An O atom (bonded to 3 In and 1 Zn; 3.07 Å from the defect) at an O vacancy holding two H (charge 0; as two H on metals; the missing O was bonded to 2 In and 2 Zn; nearest metals Zn at 1.8 Å, Zn at 2.0 Å, In at 2.2 Å, Ga at 3.4 Å and Ga at 3.5 Å) in a-InGaZnO₄ (cooling rate 270 K/ps) was studied in HSE06 on r2SCAN geometries (remark: such values missed their lab check; a learned potential made the glass; includes a lasting rearrangement of the glass), where its oxygen-17 quadrupolar coupling C_Q equals 2.92 MHz.